Calculated properties

Task: estimate the r2SCAN meta-GGA result for Pd₃Cu₂Au₄ [C2/m].
Answer: CIELAB lightness L* 81, CIE a* 1, CIELAB yellow-blue coordinate b* 5 and CIELAB chroma C* 5

Task: estimate the r2SCAN meta-GGA result for Mg5In6Sn [Immm].
Answer: CIELAB lightness L* 94, CIE a* 0.00, CIELAB yellow-blue coordinate b* 0.00 and CIELAB chroma C* 0.00